formula	space group	case	theory	remark	result
Hf$_2$TiVN$_4$	P2/m, no. 10	-	PBE	-	density of states within about 0.4 eV of the Fermi level 0.368 states/eV per atom; largest spin moment on one atom 1.175 μB
ordered Sn$_{0.25}$Si$_{0.25}$Ge$_{0.5}$	R3m, no. 160	-	r²SCAN	-	density of states within about 0.4 eV of the Fermi level 0.054 states/eV per atom
Hf$_2$Ti$_2$NbN$_5$	R3m, no. 160	point defect Sb$_{\mathrm{Nb}}$, 1 of 4 replaced	r²SCAN	-	density of states within about 0.4 eV of the Fermi level 0.378 states/eV per atom
Cu3Au-type PdAu$_3$	-	-	PBE	doubtful	density of states within about 0.4 eV of the Fermi level 0.359 states/eV per atom
Ta$_3$NbC$_3$	R3m, no. 160	point defect Sn$_{\mathrm{Ta}}$ (site 1 of 3), dopant: Sn, 16.7%	PBEsol	doubtful: the average over energy may be far from the value at the Fermi level itself, and can even change the other way	density of states within about 0.4 eV of the Fermi level 0.370 states/eV per atom
NbTi3O8	Cmmm	-	rSCAN	-	density of states within about 0.4 eV of the Fermi level 0.362 states/eV per atom
SnCdSeTe	R3m	-	r2SCAN+SOC	-	density of states within about 0.4 eV of the Fermi level 0.123 states/eV per atom
Re$_2$RuB$_2$	P4/mbm, no. 127	point defect W$_{\mathrm{Re}}$, dopant: W, 25%	AM05	-	density of states within about 0.4 eV of the Fermi level 0.545 states/eV per atom